AgFeSb (P4/nmm) was studied in DFT-LDA, where its magnetization M equals 0.78 μB per atom.